Simulation summary

According to HSE06+D3, GeF4 (I-43m) (P = 6 GPa) has a calculated Eg^dir of 8.053 eV.